Q: What does optB86b-vdW on r²SCAN geometries give for interstitial Ge in Ti2AlC (space group P63/mmc) (remark: not checked against measurements)?
A: The Ge defect formation energy (reference: elemental bulk Ge) is 0.14 eV.

Q: What does rev-vdW-DF2 give for an ordered monolayer of the thiol C4H10S (R-SH → RS* + H*, R = butyl, H* on a surface anion) on adsorbate-free hexagonal-phase La₂O₃(0001) (2.99 × 10¹⁴ molecules/cm², 2 per cell) (remark: not checked against measurements; includes a rearrangement of the surface)?
A: The ΔE_rxn per molecule (vs uncoated surface + gas, negative if favourable) is -1.37 eV and the area-normalized reaction energy with respect to the uncoated substrate and the vapor (negative values favorable) is -4.1 eV/nm².

Task: estimate the r²SCAN+rVV10//rev-vdW-DF2 result for the elementary step CH₃* → CH₂* + H* at the Co/Si-terminated (110) surface of CoSi₂ (remark: not checked against measurements).
Answer: reaction energy for separately adsorbed reactants and products -0.19 eV

Task: estimate the LDA result for wurtzite-type AlN containing Hf at 6.25% of cation sites and charge-balancing cation vacancies at 2.08% of cation sites (+1% biaxially strained (0001) film, disorder represented by a single Al₄₄Hf₃N₄₈ SQS, concerted polarization flip through the flat-layered hexagonal structure) (remark: the same calculation in r2SCAN+rVV10 missed its lab check; real films switch at far lower fields).
Answer: intrinsic switching field from the maximum slope of the energy path, forward 23.5 MV/cm and theoretical intrinsic coercivity from the steepest slope of the polarization-reversal path, backward 23.5 MV/cm

Q: What does RPBE//rev-vdW-DF2 give for the reaction Ti(CH3CH(CH3)O)4(g) + 2 Al(N(CH3)2)3(g) → TiAl(s) + AlH(N(CH3)2)2(g) + 4 CH3CHCH2(g) + 4 HCN(g) + 4 CO(g) + 23/2 H2(g) (remark: this method missed its lab check, putting depositions too far uphill)?
A: The ZPE-uncorrected reaction energy (electronic energies only) is 19.91 eV, the Δ_rG at 200 °C, p_i = 1 bar for every gas is 1.76 eV, the Δ_rG at 300 °C, p_i = 1 bar for every gas is -1.32 eV and the Δ_rG at 400 °C, p_i = 1 bar for every gas is -4.42 eV.

Q: What does HSE06-D3(BJ)//r²SCAN+rVV10 give for the reaction H2O(g) → OH* + H* (dissociative adsorption) at two neighbouring top atoms (bare C and bare C) on otherwise H-passivated C(111) diamond surface (in-plane supercell area 0.88 nm²) (remark: not checked against measurements; a structure isn't fully relaxed; its electronic state is in doubt)?
A: The E_ads before reaction (negative = bound) is -0.30 eV and the ΔE_rxn from the separated reactants to the product is -3.41 eV.

Task: estimate the r²SCAN result for an In atom (with a share of the trapped electrons; neighbours O at 2.06, 2.24 and 2.30 Å; nearest metal In at 2.91 Å; 1.34 Å from the defect) at an O vacancy (charge 0; the missing O was bonded to 2 In and 1 Ga; nearest metals In at 1.3 Å, In at 1.8 Å, Ga at 2.9 Å, Zn at 3.3 Å and Zn at 3.5 Å) in amorphous In-Ga-Zn oxide (In:Ga:Zn = 1:3:2) (remark: such values missed their lab check, which had only other elements; a learned potential made the glass).
Answer: C_Q (e²qQ/h) of ¹¹⁵In -412 MHz and quadrupolar asymmetry parameter η_Q 0.29

Task: estimate the r²SCAN result for an O atom (bonded to 2 In and 2 Zn at 1.88 to 2.26 Å) in amorphous indium zinc oxide with an atomic In:Zn ratio of 1:1 (undefected host, quenched structure no. 7) (remark: such values missed their lab check; a learned potential made the glass).
Answer: ¹⁷O quadrupole coupling constant (C_Q) 2.26 MHz and quadrupolar asymmetry parameter η_Q 0.62

Task: estimate the rev-vdW-DF2//r²SCAN+rVV10 result for the reaction O-H* + WF6 → O-WF5* + HF (first ligand exchange) on GaN(0001) with OH on 75% and H₂O on 25% of the top-layer Ga atoms (in-plane supercell area 1.05 nm²) (remark: r2SCAN+rVV10 missed its lab check on barriers; a higher saddle may lie on the way; other bonds change too; the polar slab has an unscreened field).
Answer: transition-state energy relative to the adsorbed state 1.05 eV, TS energy vs. separated reactants -0.29 eV, reverse activation energy from an intermediate 1.08 eV and overall activation energy, largest rise from any state to a later one, with desorption included 1.05 eV

Task: estimate the rev-vdW-DF2 result for an adatom of H on free-standing monolayer ZrNCl (β).
Answer: stable defect charge q (E_F = midgap) 1 e

Q: What does optB88-vdW//rev-vdW-DF2 give for the reaction Al(CH3)2Cl* → Al(CH3)2* + Cl* on Al/Ir-terminated IrAl(110) precovered with 2.9 PF3 per nm² (1.02 nm² cell) (remark: the same calculation in rev-vdW-DF2 missed its lab check on clean surfaces' barriers; no saddle was found on the path; the clean surface's value is doubtful)?
A: The adsorbate-induced change in the proposed pathway's maximum energy with respect to the clean surface (gas reference) is 0.03 eV.

Q: What does r²SCAN give for a freestanding 0.87-nm-thick (111)-oriented thin film of Si₂Ti (space group #70) (cell setting a shortest and c longest, 14 layers thick, Si termination top and bottom with the cut 0.28 Å above the next Si layer, ordered adsorbed O at 4.4 nm⁻² on the top side only, 300 K, current flowing along [11̄0], decomposed by projecting onto atomic spheres) (remark: partly reconstructed from the ideal cut)?
A: The ballistic conductance projected onto the O adsorbate, normalized to the total is 1.5 %, the ballistic conductance projected onto layer 1 from the top (Si), normalised to the total is 2.0 %, the ballistic conductance projected onto layer 2 from the top (Si), normalised to the total is 2.8 %, the ballistic conductance projected onto layer 3 from the top (Si), normalised to the total is 3.8 %, the ballistic conductance projected onto layer 4 from the top (Ti), normalised to the total is 17.7 % and the ballistic conductance projected onto layer 5 from the top (Ti), normalised to the total is 16.4 %.

Task: estimate the HSE06 (partly with r²SCAN force constants) + T-matrix and Boltzmann transport result for a beryllium-for-gallium substitution (Be_Ga) in GaInO₄Zn (space group #160) (ordered model, q = +1, n_def = 1×10²⁰ cm⁻³, without phonon-carrier scattering) (remark: the same calculation in r2SCAN missed its lab check on dopants that give free carriers; the defect's scattering is probably a little low; the real, disordered material conducts heat much less well).
Answer: mean phonon-defect scattering rate at 0.5 THz (force-constant perturbation only) 0.026 ns⁻¹, mean phonon-defect scattering rate at 1 THz (force-constant perturbation only) 0.47 ns⁻¹, mean phonon-defect scattering rate at 1.5 THz (force-constant perturbation only) 3.6 ns⁻¹, mean phonon-defect scattering rate at 2 THz (force-constant perturbation only) 47 ns⁻¹, mean phonon-defect scattering rate at 3 THz (force-constant perturbation only) 72 ns⁻¹ and mean phonon-defect scattering rate at 4 THz (force-constant perturbation only) 79 ns⁻¹

Q: What does r²SCAN on r²SCAN+rVV10 geometries give for a surface Hf atom (bonded to 6 O, and to N of the adsorbate; 1.5 Å below the adsorbate-free surface's top heavy atom) beside the adsorbed product of the step O-H* + O-Zr(C5H5)(NMe2)2* → (O)2Zr(C5H5)(NMe2)* + HNMe2 (earlier: ZrCp(NMe2)3 binds at O-H and loses NMe2 as HNMe2) on OH-terminated m-HfO₂(1̄11) (terminal OH: 2.3 nm⁻², bridging OH: 2.3 nm⁻²) (surface concentration Γ = 0.76 nm⁻²) (remark: the product may have lower forms)?
A: The net Bader charge of the hafnium atom in the ground state is 2.63 e and the Q_Bader of Hf (final state, incl. core-hole charge) is 2.75 e.

Q: What does r²SCAN give for a Ga atom (neighbours O at 1.84, 1.90 and 1.91 Å; nearest metal In at 3.06 Å; 2.83 Å from the defect) with the most spin in its sphere at an O vacancy holding one H (charge 0; as H on metal; the missing O was bonded to 1 In and 2 Ga; nearest metals Ga at 1.8 Å, In at 2.1 Å, Ga at 2.8 Å, In at 3.5 Å and Ga at 3.7 Å) in amorphous In-Ga oxide (In:Ga = 1:1) (remark: a learned potential made the glass; it may ionize in a larger cell; this form is never the stable one in HSE06)?
A: The spin-up minus spin-down s-electron count in the atomic PAW sphere is 0.177 electrons, the p-projected spin density integrated over the atomic PAW sphere is 0.130 electrons and the d spin density integrated over the atom's PAW sphere is -0.004 electrons.

Q: What does ωB97M-V/SMD//B3LYP-D4 give for the third transition state in the aqueous cleavage of the Si-N bond of Si(NH2)(OH)2-NHSiH3 (a cluster model of silicon nitride) by HF2⁻ with NH4⁺ (3 further explicit waters, etchant at 1 mol/L, its parts already together, associative path; at this point: H transfer)?
A: The Si–N(leaving group) Wiberg bond index is 0.44, the net atomic charge of the silicon centre from intrinsic atomic orbitals is 1.86 e and the IAO charge q(N) of the leaving atom is -0.94 e.

Q: What does a mean-field microkinetic model on rev-vdW-DF2 (worse than guessing on published processes) give for thermal atomic layer deposition of PtSi from sequential Pt(CH₂CHCH₂)₂ and Si₃H₈ pulses on the silicon-terminated PtSi(011) surface (lattice parameters b < a < c) (doses: 10 Pa for 2 s then 100 Pa for 10 s, with 5 s purges) (remark: this model missed its lab check; growth from the precursor alone may be false; the model has no sink for the precursor's carbon, so any that stays limits growth; saturation is unsure, as dense layers rebuild the surface; self-limited growth)?
A: The net Pt atom uptake per ALD cycle at 100 °C is 1.8 atoms/nm² and the net Si atom uptake per ALD cycle at 100 °C is 1.8 atoms/nm².

Task: estimate the PBEsol on HSE06 geometries result for F on O's site next to N on O's site in alpha-Al2O3 (space group R-3c) (charge -1, spin 1/2, about C1 symmetry, nucleus: O with 4 Al at 1.84 to 2.09 Å, 2.09 Å from the atom with the most spin) (remark: this charge is never the stable one).
Answer: isotropic ¹⁷O HFCC -64.4 MHz, anisotropic ¹⁷O hyperfine coupling constant b (A∥ = a + 2b) -2.97 MHz, ¹⁷O quadrupole coupling constant 2.21 MHz and local spin population from Voronoi analysis 0.031 electrons

Q: What does ωB97X-D3(BJ) give for the gas-phase reaction WCl5 + SiH3OH → W(OSiH3)Cl4 + HCl (second reactant: a molecular model of a lone silanol, in its smallest model; surface modeled: silica)?
A: The bond length r(W–Cl) (reactant 1, reacting bond) is 2.30 Å, the Mayer bond order of the first reactant's reacting tungsten–chlorine bond is 1.10, the Hirshfeld charge of W in the first reactant is 0.51 e, the r(H-O) for the reacting bond of reactant 2 is 0.96 Å and the Mayer bond order of the reacting H-O bond in the second reactant is 0.94.

Task: estimate the TASK result for a Si vacancy near the interface of SiO2 on the polar faces of 4H-SiC (model 3) (5.8 Å into the 4H-SiC from interface 1, the Si face, (0001), of 4H-SiC against SiO2, at a site bonded to 4 C) (remark: one site in one model; the same calculation in HSE06 missed its lab check).
Answer: ε(-1/-2) − E_VBM, 4H-SiC 2.09 eV and ε(-2/-3) − E_VBM, 4H-SiC 2.57 eV

Task: estimate the rev-vdW-DF2 on r²SCAN+rVV10 geometries result for the system of one F atom and an unsupported 1H-MoS₂ monolayer with one vacant S site in its upper face (landed via the lower side).
Answer: net spin moment 1 μ_B

Q: What does r²SCAN+rVV10 give for a surface O atom (bonded to 4 Mg, and to Zr of the adsorbate; 0.4 Å above the adsorbate-free surface's top heavy atom) beside intact adsorbed Zr(NMe2)4 on clean (100) surface of MgO (surface concentration Γ = 0.71 nm⁻²)?
A: The length of the shortest oxygen–magnesium bond is 2.16 Å, the largest bonded O–Mg distance is 2.23 Å and the O–Zr bond length to the adsorbate is 2.27 Å.

Q: What does G0W0@ωB97X-D3(BJ)//ωB97X-D3(BJ) give for gaseous SeH(NH2) (name: amidohydridoselenium) (remark: not checked against measurements)?
A: The ionization energy of occupied level 6, counted from the highest, degenerate levels grouped is 22.0 eV and the ionization energy of occupied level 7, counted from the highest, degenerate levels grouped is 27.7 eV.

Q: What does ωB97M-V//ωB97X-D3(BJ) give for the gas-phase dissociation Nb(O)Et3⁺ (rearranged) → NbEt3 + O⁺ (remark: not checked against measurements)?
A: The 0 K dissociation energy is 13.60 eV.